At the r2SCAN level, Ag1 N1 Sc3 in Pm-3m shows a density of states within about 0.2 eV of the Fermi level of 1.348 states/eV per atom, a shear modulus (Hill average) of 25.02 GPa, a Young's modulus (Hill average) of 69.87 GPa, an elastic constant C11 of 121.3 GPa, an elastic constant C12 of 108.2 GPa and an elastic constant C44 of 55.78 GPa.

According to LAK, ordered Ga0.5Al0.5Sb in R-3m has a density of states within about 0.2 eV of the Fermi level of 0.557 states/eV per atom and a mean Fermi velocity of 8.552 10⁵ m/s.

At the PBEsol+D3(BJ) level, Ag2 Au1 Cd1 in P-3m1 (cell parameters taken from AuAg2In) shows a density of states within about 0.2 eV of the Fermi level of 0.290 states/eV per atom and a mean Fermi velocity of 10.62 10⁵ m/s.

At the PBE level, D022 VAl3 in I4/mmm (at p = 6 GPa) (remark: doubtful) shows a density of states within about 0.2 eV of the Fermi level of 0.187 states/eV per atom.

In the lab, TiAl3 (I4/mmm) shows a shear modulus of 93 GPa (tI8, polycrystal, average of single-crystal constants), a Young's modulus of 220 GPa (nanoindentation), a C11 of 217.7 GPa (tetragonal, single crystal) and a C12 of 57.7 GPa (tetragonal, single crystal). According to PBEsol, D022 TiAl3 in I4/mmm has a density of states within about 0.2 eV of the Fermi level of 0.430 states/eV per atom, a mean Fermi velocity of 4.644 10⁵ m/s, a shear modulus (Hill average) of 92.07 GPa, a Young's modulus (Hill average) of 216.7 GPa, an elastic constant C11 of 201.9 GPa and an elastic constant C12 of 90.08 GPa.

According to PBEsol, alpha-Sn in Fd-3m ((001) plane strained biaxially by -1.5%) has a density of states within about 0.2 eV of the Fermi level of 0.067 states/eV per atom, an energy relative to the unstrained cell of 2.911 meV/atom and a mean in-plane stress, positive in tension of -0.926 GPa.

At the PBE level, Mo1 P1 in P-6m2 shows a density of states within about 0.2 eV of the Fermi level of 0.415 states/eV per atom and a mean Fermi velocity of 5.903 10⁵ m/s.

According to LDA, vacancy-ordered double perovskite Cs2WCl6 in Fm-3m has a density of states within about 0.2 eV of the Fermi level of 1.089 states/eV per atom.

At the r2SCAN level, Nb1 Si2 Zr1 in R-3m shows a density of states within about 0.2 eV of the Fermi level of 0.544 states/eV per atom, a mean Fermi velocity of 3.968 10⁵ m/s, a shear modulus (Hill average) of 59.34 GPa, a Young's modulus (Hill average) of 155.1 GPa, an elastic constant C11 of 211.6 GPa and an elastic constant C12 of 76.59 GPa.

According to LDA, S1 Zr1 in P4/nmm ([100], [001] shear strain component = +6.75%) has a density of states within about 0.2 eV of the Fermi level of 0.650 states/eV per atom.

According to PBEsol+D3, gray antimony (Sb) (at p = 0.5 GPa) (remark: doubtful) has a density of states within about 0.2 eV of the Fermi level of 0.088 states/eV per atom.

According to AM05, A15 Mo3Al in Pm-3n (at p = 12 GPa) has a density of states within about 0.2 eV of the Fermi level of 0.379 states/eV per atom.

According to PBEsol, Ag1 Cu1 Ti1 W1 in P4mm has a density of states within about 0.2 eV of the Fermi level of 0.848 states/eV per atom, a mean Fermi velocity of 3.061 10⁵ m/s, a spin polarisation near the Fermi level of -4.43 %, an elastic constant C11 of 263.7 GPa, an elastic constant C12 of 126.9 GPa and an elastic constant C13 of 138.2 GPa.

At the r2SCAN level, Cu2 Pt1 in P-3m1 shows a density of states within about 0.2 eV of the Fermi level of 0.336 states/eV per atom, a mean Fermi velocity of 8.805 10⁵ m/s, a Drude plasma energy (mean over directions) of 7.379 eV, a Drude plasma energy (in the basal plane) of 7.850 eV, a Drude plasma energy (along c) of 6.333 eV and a resistivity times mean free path, ρλ (mean over directions) of 8.142 10⁻¹⁶ Ω m².

According to PBEsol, hcp Hf in P63/mmc (at 4 GPa) has a density of states within about 0.2 eV of the Fermi level of 0.785 states/eV per atom, a mean Fermi velocity of 3.507 10⁵ m/s, a Drude plasma energy (mean over directions) of 4.324 eV, a Drude plasma energy (in the basal plane) of 4.218 eV, a Drude plasma energy (along c) of 4.527 eV and a resistivity times mean free path, ρλ (mean over directions) of 13.39 10⁻¹⁶ Ω m².

At the PBEsol level, Ge1 Sb1 Zr1 in P4/nmm (cell parameters taken from TiGeSb) shows a density of states within about 0.2 eV of the Fermi level of 0.290 states/eV per atom, a Drude plasma energy (mean over directions) of 4.689 eV, a Drude plasma energy (in the basal plane) of 5.462 eV, a Drude plasma energy (along c) of 2.507 eV, a resistivity times mean free path, ρλ (mean over directions) of 17.07 10⁻¹⁶ Ω m² and a resistivity times mean free path, ρλ (in the basal plane) of 12.59 10⁻¹⁶ Ω m².

According to PBE+D3(BJ), fluorite-type LaH2 in Fm-3m has a density of states within about 0.2 eV of the Fermi level of 0.318 states/eV per atom, a mean Fermi velocity of 5.074 10⁵ m/s, a shear modulus (Hill average) of 33.42 GPa, a Young's modulus (Hill average) of 85.71 GPa, an elastic constant C11 of 91.46 GPa and an elastic constant C12 of 52.75 GPa.

At the PBEsol level, Sr2CaN2 in I4/mmm shows a density of states within about 0.2 eV of the Fermi level of 0.668 states/eV per atom.

According to PBE, Al4 Sr1 in I4/mmm has a density of states within about 0.2 eV of the Fermi level of 0.244 states/eV per atom.

At the PBEsol level, As3 B1 In2 in I-4m2 (remark: doubtful) shows a density of states within about 0.2 eV of the Fermi level of 0.067 states/eV per atom.

According to r2SCAN, cubic Laves phase SrIr2 has a density of states within about 0.2 eV of the Fermi level of 0.954 states/eV per atom, a Drude plasma energy (mean over directions) of 3.443 eV and a resistivity times mean free path, ρλ (mean over directions) of 13.29 10⁻¹⁶ Ω m².

At the PBEsol level, A15 V3Sb (remark: doubtful) shows a density of states within about 0.2 eV of the Fermi level of 0.566 states/eV per atom.

At the PBE level, C3 Ta2 Ti1 in P-3m1 (cell parameters taken from ZrTa2C3) shows a density of states within about 0.2 eV of the Fermi level of 0.331 states/eV per atom.

At the r2SCAN level, C1 Hf2 N2 Nb1 in P-3m1 shows a density of states within about 0.2 eV of the Fermi level of 0.304 states/eV per atom, a shear modulus (Hill average) of 184.4 GPa, a Young's modulus (Hill average) of 454.1 GPa, an elastic constant C11 of 518.5 GPa, an elastic constant C12 of 144.6 GPa and an elastic constant C13 of 180.6 GPa.